formula  space group  functional  ΔE_f [eV atom⁻¹]
InMgLaSe₃  Cmcm, orthorhombic  r²SCAN+rVV10  -1.42
SrMg2Ag3  Cmcm  r2SCAN  -0.18
V₃Ca₇N₉  P2₁/m, monoclinic  r2SCAN  -1.33
Li2SrCu2As2  R-3m  r2SCAN  -0.76